Within r2SCAN on r2SCAN+rVV10 geometries, a surface Ge atom (bonded to 3 Ge, and to Ge of the adsorbate; 0.4 Å below the adsorbate-free surface's top heavy atom) beside reacted GeH4 (split into GeH3 (on Ge) and H (on Ge)) on bare Ge(100) in the p(2×2) buckled-dimer reconstruction (coverage 0.78 per nm²) (remark: other products may be lower) is found to have a Q_Bader of Ge (ground state) of -0.01 e and a Bader charge of Ge with the core hole (hole charge included) of -0.38 e.